Calculated properties

- cubic FeCo3 (Pm-3m, no. 221): MACE-MPA-0 (machine-learned potential) (remark: doubtful: the cell and its end members may not have kept one structure) ΔH_mix from the Fm-3m end members Fe and Co -12.11 meV atom⁻¹